DFT results

When MoOCl4 adsorbed on a full inhibitor layer of 3-hexyne (bound by hexyne → C6H9* + ½ H2; 3.3 per nm²) on bare Mo(110) (1.54 nm² cell) is calculated with transition-state theory on rev-vdW-DF2//r2SCAN+rVV10 (remark: not checked against measurements; the adsorbed precursor is ionized, so this holds only at about one per cell; with estimated vibrations), the Arrhenius activation energy of molecular desorption at 400 °C is 1.43 eV, the decadic logarithm of the molecular desorption rate constant in s⁻¹ at 250 °C is 2.8, the decadic logarithm of the molecular desorption rate constant in s⁻¹ at 400 °C is 5.9 and the decadic logarithm of the molecular desorption rate constant in s⁻¹ at 550 °C is 7.8.

When CH2CHCH* → CH2CHC* + H* on Ru(0001) is calculated with optB88-vdW//rev-vdW-DF2 (remark: the same calculation in rev-vdW-DF2 missed its lab check), the intrinsic activation energy of the surface step, from the adsorbed reactant is 0.25 eV.

When a gadolinium-for-gallium substitution in GaN (gallium nitride) (neutral, 1e20 defects/cm³) is calculated with HSE06 (partly with r2SCAN force constants) + T-matrix and Boltzmann transport (remark: the same calculation in r2SCAN missed its lab check; from a small supercell, whose images affect the defect strongly), the phonon thermal conductivity normal to the c-axis at 300 K is 100 W/m·K and the κph(300 K) along c is 94.7 W/m·K.

We ran CCSD(T)//ωB97X-D3(BJ) on Ga(SH)(g) dissociating to Ga(g) and SH(g) (remark: not checked against measurements) and found that its BDE at 0 K is 3.54 eV.

When a Zn atom (neighbours O at 1.91, 1.96, 1.98 and 2.01 Å; nearest metal Zn at 2.86 Å; 3.26 Å from the defect) at interstitial H (charge 0; as H on metal; nearest metals Ga at 1.8 Å, Ga at 2.5 Å, Zn at 2.7 Å, Zn at 3.1 Å and Zn at 3.3 Å) in a-InGaZnO (In:Ga:Zn = 1:3:6) is calculated with r²SCAN (remark: a learned potential made the glass; this form is never the stable one in HSE06), the l = 0 component of the spin population in the atom's PAW augmentation sphere is -0.002 electrons, the p-projected spin density integrated over the atomic PAW sphere is -0.002 electrons and the on-site d spin population (PAW sphere) is 0.007 electrons.

We ran HSE06 on r2SCAN geometries on an O atom (neighbours Zn at 1.97 Å (which has 4 O), Zn at 2.01 Å (4 O), Zn at 2.01 Å (4 O), Zn at 2.07 Å (4 O); 2.76 Å from the defect) at interstitial H (charge -1; as H on metal; nearest metals Zn at 1.6 Å, Zn at 1.9 Å, In at 2.7 Å, Zn at 2.9 Å and Zn at 2.9 Å) in amorphous In-Zn-O with In:Zn = 1:3 (remark: such values missed their lab check; a learned potential made the glass; usually not the lowest form at this charge; includes a lasting rearrangement of the glass) and found that its C_Q(¹⁷O) is 4.70 MHz and its electric field gradient asymmetry parameter is 0.08.

When SiHCH3* → CH3* + SiH* on Si-terminated IrSi(011) (lattice parameters b < a < c) is calculated with harmonic transition-state theory on rev-vdW-DF2 (remark: this method missed its lab check on barriers), the log10 of the forward rate constant in s⁻¹ at 200 °C is 3.8, the log10 of the forward rate constant in s⁻¹ at 300 °C is 5.4, the log10 of the forward rate constant in s⁻¹ at 400 °C is 6.4 and the common logarithm of the rate constant of the back reaction in s⁻¹ per site, at 300 °C and unit coverages is 5.4.

When the reaction SiICH3* → SiCH3* + I* on Si-terminated hexagonal MoSi2(10-11) is calculated with harmonic transition-state theory on r2SCAN+rVV10//rev-vdW-DF2 (remark: the same calculation in rev-vdW-DF2 missed its lab check on barriers; the surface itself rearranges), the common logarithm of the rate constant of the back reaction in s⁻¹ per site, at 300 °C and unit coverages is 3.8.

When an In atom (with a share of the trapped electrons; neighbours O at 2.26, 2.41, 2.52 and 2.54 Å; nearest metal In at 3.18 Å; 2.66 Å from the defect) at interstitial H (charge -1; as a hydroxyl; nearest metals Zn at 2.6 Å, In at 2.7 Å, In at 2.7 Å, In at 2.7 Å and In at 2.9 Å) in a-InGaZnO4 (cooling rate 270 K/ps) is calculated with HSE06 ΔSCF on r2SCAN geometries (remark: not checked against measurements; a learned potential made the glass; it may ionize in a larger cell; metals trap two of the electrons, and in HSE06 such forms are almost never as stable as charge +1; without the cell's charged background, about 0.2 eV higher per unit of positive charge), the In 3d core-level binding energy shift relative to the In average in the defect-free film is -1.00 eV.

When the reaction C4H9S* + H2 → BuSH + H* at a full inhibitor layer of butanethiol (bound by BuSH + OH* → C4H9S* + H2O; 5.6 per nm²) on Cu2O(100) with 5.6 bridging OH/nm² (model of native copper oxide) (1.43 nm² cell, gas at 10 Pa) is calculated with transition-state theory on optB88-vdW//r2SCAN+rVV10 (remark: r2SCAN+rVV10 missed its lab check on layers' densities and losses; a higher saddle may lie on the way), the log10(net TOF / s⁻¹) at 150 °C, without competing reactions is -18.0, the log10(net TOF / s⁻¹) at 250 °C, without competing reactions is -14.0, the log10(net TOF / s⁻¹) at 350 °C, without competing reactions is -11.2 and the log10(net TOF / s⁻¹) at 450 °C, without competing reactions is -9.2.

We ran r²SCAN on a Ga atom (neighbours O at 1.86, 1.88 and 1.90 Å; H at 1.56 Å; nearest metal Ga at 2.90 Å; 1.56 Å from the defect) at an O vacancy holding two H (charge 0; as two H on metals; the missing O was bonded to 3 Ga; nearest metals Ga at 1.7 Å, Ga at 1.9 Å, Ga at 2.1 Å, Ga at 2.9 Å and Ga at 3.2 Å) in Ga2O3 with an amorphous structure (remark: such values missed their lab check; a learned potential made the glass) and found that its ⁷¹Ga quadrupolar coupling constant C_Q is 29.8 MHz and its electric field gradient asymmetry parameter is 0.08.

When the densely packed step exposing a triangular microfacet (step B) on the (111) facet of Ir (Fm-3m) (unreconstructed, one layer high, from the vicinal (221) surface with terraces 7.8 Å wide, mean over the Ir atoms with 9 neighbours within 3.25 Å) is calculated with GGA-PBEsol, the atomic shift from the bulk-truncated position perpendicular to the vicinal plane (positive toward the vacuum) is -0.07 Å, the mean bond strain with respect to the bulk crystal is -1.2 % and the occupied d-band center relative to the Fermi level is -3.27 eV.

We ran HSE06 on r2SCAN+rVV10 geometries on wurtzite GaN doped with Ti (18.8% of cation sites), charge-compensated by cation vacancies (6.25% of cation sites) (stress-free, one quasi-random Ga36Ti9N48 cell, lowest unconstrained path found for polarization reversal in 48 formula units) and found that its calculated bandgap energy (at the transition state) is 2.9 eV.

When the reaction Mo(CO)6 → Mo(CO)5* + CO at a full inhibitor layer of butylamine (bound by BuNH2 + OH* → C4H10N* + H2O; 3.6 per nm²), less one molecule per cell, on a-Al2O3 with an OH site density of 7.2 sites/nm² (1.11 nm² cell, gas at 10 Pa) is calculated with transition-state theory on ωB97M-V//r2SCAN+rVV10 (remark: not checked against measurements; an unconfirmed saddle; one patch of a glass that a learned potential made; the slab has a lower form; with estimated vibrations), the Ea(from adsorbed state, 250 °C) in the Arrhenius rate law is 1.08 eV, the log10 of the rate constant from the adsorbed state in s⁻¹ at 250 °C is 2.0, the log10(k_rev/s⁻¹) at 250 °C is 11.4 and the decadic logarithm of the reaction probability per incident molecule at 250 °C is -8.4.

When the gas-phase reaction Si(CH3)3(N(CH3)2) + HOSiH2OSiH2OH → Si(CH3)3(OSiH2OSiH2OH) + HN(CH3)2 (second reactant: a molecular model of a pair of neighbouring silanols; surface modeled: silica) is calculated with r2SCAN-D4//ωB97X-D3(BJ) (remark: not checked against measurements), the 298 K reaction enthalpy is -74.1 kJ/mol.

When the reaction SiH2CH3* → SiH* + CH4(g) (elimination from an adsorbed fragment; the group's CH3 leaves with one of its own H atoms) at two bonded surface atoms (Ge-SiH2CH3 and Ge-H) on otherwise H-covered Ge(110) (1.36 nm² cell) is calculated with transition-state theory on ωB97M-V//r2SCAN+rVV10 with a CCSD(T) cluster correction (remark: not checked against measurements), the base-10 logarithm of the rate constant (s⁻¹) at 300 °C, with the start of the path as the reference state is -11.9, the base-10 logarithm of the rate constant (s⁻¹) at 400 °C, with the start of the path as the reference state is -8.1 and the base-10 logarithm of the rate constant (s⁻¹) at 500 °C, with the start of the path as the reference state is -5.3.

When SnO2 (P42/mnm) at a substitutional Sb doping level of 8.6×10²⁰/cm³ (3.12% of Sn positions) (periodic array of neutral dopants, at the undoped r2SCAN lattice, no spin-orbit coupling) is calculated with TASK on r2SCAN geometries (remark: the same calculation in HSE06 missed its lab check), the Burstein–Moss shift of the undoped host at the same electron concentration in the rigid-band approximation is 1.202 eV, the Drude effective mass of the dopant-free host with as many conduction electrons, modelled with rigid bands is 0.388 mₑ and the unscreened plasma energy of the undoped host in the rigid-band approximation at the same electron concentration is 1.75 eV.

We ran ωB97M-V without VV10//ωB97X-D3(BJ) on gaseous SnF(OH)3 (name: fluorotrihydroxotin) and found that its dipole moment μ is 1.38 D.

We ran r2SCAN+rVV10 on atomic Cl adsorbed on a free sheet of graphene (coverage 0.77 per nm²) and found that its Q_Bader(adsorbate), net is -0.49 e, its Δφ upon adsorption is 1.80 eV and its adsorbate spin magnetic moment from Hirshfeld partitioning (absolute value) is 0.43 μ_B.

When the SiHF2⁺ + I + 2e⁻ channel in electron ionization of gaseous SiHF2I is calculated with CCSD(T)//ωB97X-D3(BJ) (remark: not checked against measurements), the thermodynamic threshold (T = 0 K) is 11.67 eV.

When gaseous SnH2(CO) is calculated with PBE0-D3(BJ), the Sn-H bond distance, center to ligand is 1.771 Å, the Sn-C bond distance, center to ligand is 2.317 Å, the central Sn atomic charge from intrinsic atomic orbitals is 0.17 e and the net atomic charge of the central tin atom by Bader partitioning is 0.84 e.

When barium-doped tetragonal ZrO2 (space group P42/nmc) with Ba on 6.25% of its cation sites and compensating vacancies on 3.12% of its O sites (clamped to the polar phase's (111) plane at -2% biaxial strain, in its own lowest orientation, one quasi-random Zr30Ba2O62 cell) is calculated with r²SCAN (remark: not checked against measurements; the tetragonal cell is distorted, and is tetragonal only on average), the direction-averaged optical permittivity is 4.95.

When a Ga atom (bonded to 4 O; 2.42 Å from the defect) at an O vacancy (charge +2; the missing O was bonded to 1 In, 1 Ga and 1 Zn; nearest metals Zn at 2.1 Å, Ga at 2.4 Å, In at 2.5 Å, In at 3.0 Å and Zn at 3.0 Å) in a-InGaZnO (In:Ga:Zn = 4:2:3) is calculated with HSE06 on r2SCAN geometries (remark: such values missed their lab check; a learned potential made the glass), the ⁷¹Ga quadrupolar coupling constant C_Q is 32.2 MHz.

When the gas-phase reaction Ir(Me-amd)(CO)2 → Ir(CO)2 + Me-amd (Me-amd: N,N'-dimethylacetamidinato) is calculated with a collision-limit estimate on ωB97M(2)//PBE0-D3(BJ) (remark: not checked against measurements; spin-orbit coupling is treated only roughly), the maximum possible log10 k∞ at 200 °C, k∞ in s⁻¹ is -29.4, the maximum possible log10 k∞ at 300 °C, k∞ in s⁻¹ is -20.9 and the maximum possible log10 k∞ at 400 °C, k∞ in s⁻¹ is -14.9.

We ran HSE06 ΔSCF on r2SCAN+rVV10 geometries on an O atom (bonded to C, and to Si of the surface) of intact adsorbed HCHO on bare (100)-oriented silicon surface with asymmetric dimers in a primitive (2×2) pattern (coverage 0.85 per nm²) (remark: not checked against measurements) and found that its O 1s BE shift (reference: O attached to C in HCHO vapor) is -3.29 eV.

We ran r2SCAN on r2SCAN+rVV10 geometries on a surface O atom (bonded to 2 Si; level with the surface's top heavy atom; one of 4 alike) of α-cristobalite SiO2(101) with 4.9 Si-H per nm² and found that its ground-state QTAIM charge of O is -1.62 e and its O Bader charge (core-hole state, incl. hole charge) is -0.89 e.

We ran HSE06 ΔSCF on r2SCAN+rVV10 geometries on a surface O atom (bonded to Zr, and to Zr of the adsorbate; accepting an H bond from O; 0.4 Å above the adsorbate-free surface's top heavy atom) beside the adsorbed product of the step O-Zr(NEtMe)3* + H2O → O-Zr(NEtMe)2(OH)* + HNEtMe (earlier: Zr(NEtMe)4 binds at O-H and loses NEtMe as HNEtMe) on hydroxyl-covered monoclinic ZrO2(-111) with a bridging OH density of 4.5 × 10¹⁴ cm⁻² (coverage 0.75 per nm²) (remark: its lab check passed, but had no case like this; the product may have lower forms) and found that its O 1s binding energy (referenced to the vacuum level of the adsorbate-free surface, calibrated to one measured line) is 534.43 eV and its O 1s CLS relative to the substrate component is -0.20 eV.

When an O atom (bonded to 4 Hf at 2.09 to 2.24 Å; 4.1 Å into the monoclinic HfO2(001) from the electrode's outer plane) in a stack of HfO2 (monoclinic, (001) orientation) between TiN(111) electrode layers is calculated with PBEsol ΔSCF on r2SCAN geometries (remark: atoms' shifts narrowly missed their lab check; one small model of the interface; the oxide's binding energies are probably too high), the binding energy of the oxygen 1s core level from the Fermi energy, calibrated using one experimental line is 531.90 eV.

When gallium-doped ZrO2, monoclinic P21/c polymorph, 6.25% cation-site substitution, 1.56% of O sites vacant as compensation (clamped to the polar phase's (001) plane at -2% biaxial strain, in its own lowest orientation, one quasi-random Zr30Ga2O63 cell) is calculated with r2SCAN+rVV10, the theoretical density is 5.939 g/cc and the effective infrared-active mode frequency is 358 1/cm.

When Al0.75Sc0.25N with 8.33% cation-site La doping in the layered-hexagonal (h-BN-type) phase, layers held planar (clamped to the wurtzite phase's (0001) plane at +2% biaxial strain, one quasi-random Al32Sc12La4N48 cell) is calculated with GGA-PBEsol (remark: not checked against measurements), the unit-cell parameter a is 3.363 Å and the unit-cell dimension along the c axis is 4.542 Å.

When amorphous In-Zn-O (In:Zn = 1:5) is calculated with TASK (remark: a learned potential made the glass; not checked against measurements), the average electron effective mass is 0.258 mₑ.

When the gas-phase dissociative electron attachment e⁻ + HfF4(thf) → HfF3(thf) + F⁻ (thf: tetrahydrofuran) is calculated with PBE0-D3(BJ)//ωB97X-D3(BJ) (remark: not checked against measurements), the thermodynamic threshold (T = 0 K) is 3.62 eV.